Calculated properties

- 1T-silicon ditelluride in P-3m1, As_{Te} center, 1 in every 36 substituted: optB88-vdW (remark: doubtful) density of states within about 0.4 eV of the Fermi level 0.432 states/eV per atom
- titanium trialuminide in R-3m, neutral Al_{Ti} center, simulation box of 36 atoms: PBEsol density of states within about 0.4 eV of the Fermi level 0.512 states/eV per atom
- Hf3TaNb3C7 in Cm: r2SCAN+D3(BJ)+SOC density of states within about 0.4 eV of the Fermi level 0.268 states/eV per atom
- Hf2IrNi3Si4 in P-4m2, Al_{Ni} center (8-fold site), 1 in every 12 substituted: HSE06 density of states within about 0.4 eV of the Fermi level 0.236 states/eV per atom
- B2 TiRu: r2SCAN+D3(BJ) density of states within about 0.4 eV of the Fermi level 0.247 states/eV per atom
- IrFe8 in I4/mmm: optPBE-vdW (remark: doubtful) density of states within about 0.4 eV of the Fermi level 1.432 states/eV per atom, largest spin moment on one atom 1.292 μB
- PdAu5In2 in Pbam, Zn_{In} center, 12.5% Zn doping: r2SCAN density of states within about 0.4 eV of the Fermi level 0.331 states/eV per atom
- Y5Sn3 in P63/mcm: HSE06 density of states within about 0.4 eV of the Fermi level 0.455 states/eV per atom
- Ba3Ta4O12 in Im-3m, Sb_{Ta} center, 1 in every 8 substituted: optB88-vdW density of states within about 0.4 eV of the Fermi level 0.096 states/eV per atom
- Fe12PtPd3 in Im-3m, neutral Fe vacancy, 32-atom cell: r2SCAN density of states within about 0.4 eV of the Fermi level 0.800 states/eV per atom, spin polarisation near the Fermi level -69.44 %, net spin moment of the cell 71.36 μB, largest spin moment on one atom 3.147 μB
- SrAu3Zn2 in P6/mmm, Li_{Zn} center, 8.33% Li doping: PBEsol+D3(BJ) density of states within about 0.4 eV of the Fermi level 0.382 states/eV per atom
- Sn2Si4C3Ge3 in Pm, neutral Ge vacancy (site 2 of 3), 24-atom cell: r2SCAN+rVV10 density of states within about 0.4 eV of the Fermi level 0.177 states/eV per atom
- Co3Ni5 in P2/m, neutral Ni vacancy (site 3 of 3), 32-atom cell: HSE06 (remark: doubtful: the cells may be in different spin or electronic states, so their differences needn't come from the stated change) density of states within about 0.4 eV of the Fermi level 0.299 states/eV per atom, spin polarisation near the Fermi level -33.29 %, net spin moment of the cell 38.97 μB, largest spin moment on one atom 2.202 μB
- Ba3FeTa2O9 in P-3m1, neutral Va_{Ba} center (site 1 of 2), simulation box of 30 atoms: r2SCAN density of states within about 0.4 eV of the Fermi level 0.000 states/eV per atom, net spin moment of the cell 10 μB, largest spin moment on one atom 4.022 μB
- Mg6La2Si3 in P31m, neutral Va_{La} center, simulation box of 66 atoms: PBEsol density of states within about 0.4 eV of the Fermi level 0.316 states/eV per atom
- LaTi3O7 in P21/m, N substituting for O (site 5 of 7), 1 in 28: WC density of states within about 0.4 eV of the Fermi level 0.223 states/eV per atom
- FePtPdCu in I-4m2, neutral Pd_{Pt} center, simulation box of 32 atoms: PBEsol density of states within about 0.4 eV of the Fermi level 0.564 states/eV per atom, spin polarisation near the Fermi level -43.37 %, net spin moment of the cell 30.76 μB, largest spin moment on one atom 3.200 μB
- Ta3Cu2 in Fmmm: PBEsol (remark: doubtful: it relaxed to a cell whose proportions differ from the given one's by over 8%) density of states within about 0.4 eV of the Fermi level 0.563 states/eV per atom
- Pd9NiIn2 in P4/mmm, Cu substituting for Pd (site 3 of 4), 1 in 18: HSE06 density of states within about 0.4 eV of the Fermi level 0.431 states/eV per atom
- ScPtGa in Pnma: r2SCAN+SOC density of states within about 0.4 eV of the Fermi level 0.440 states/eV per atom
- Y6In5Ga in C2/m, neutral Y vacancy (next to 2 Ga, 6 In and 6 Y), 36-atom cell: HSE06 density of states within about 0.4 eV of the Fermi level 0.448 states/eV per atom
- SrAu10Zn2 in P-1, neutral Zn_{Au} center (site 2 of 6), simulation box of 26 atoms: r2SCAN density of states within about 0.4 eV of the Fermi level 0.267 states/eV per atom
- TiCuAl in I4mm: SG4 density of states within about 0.4 eV of the Fermi level 0.706 states/eV per atom
- cubic PuAl3, neutral Va_{Al} center, simulation box of 32 atoms: r2SCAN (remark: not the ground state) density of states within about 0.4 eV of the Fermi level 0.882 states/eV per atom, spin polarisation near the Fermi level 52.21 %, net spin moment of the cell 42.86 μB, largest spin moment on one atom 5.084 μB